When bis(cyclopentadienyl)ruthenium adsorbed on a full inhibitor layer of butylphosphonic acid (bound by BuPO3H2 + OH* → PC4H10O3* + H2O; 3.4 per nm²), less one molecule per cell, on amorphous SiO2 with 4.1 OH/nm² (1.45 nm² cell, gas at 10 Pa) is calculated with transition-state theory on HSE06-D3(BJ)//r²SCAN+rVV10 (remark: not checked against measurements; one patch of a glass that a learned potential made; the slab has a lower form; with estimated vibrations), the log10 of the fractional coverage of physisorbed or chemisorbed intact molecules in equilibrium with the gas at 250 °C, not counting reactions is -3.8.